Computed values

Task: estimate the PET-MAD-S 1.6 (machine-learned potential) result for Sn substituting for Ga (site 2 of 7) in InGa7P5As3 (Pm) (1 in 28).
Answer: substitution energy 0.98 eV

Q: What does DFT (PBEsol) give for the B5PAs2Sb2(010) surface (#44) (6.9 Å film)?
A: The surface energy is 1.47 J/m².

Task: estimate the PBEsol+DMFT result for MoSSe (#51).
Answer: largest lasting moment of a d shell in the paramagnet 0.069 μB and largest instantaneous moment of a d shell 1.737 μB

Task: estimate the DFT (PBEsol) result for the La2ZnVO6(11-20) surface (#148) (5.6 Å film).
Answer: electron affinity 2.95 eV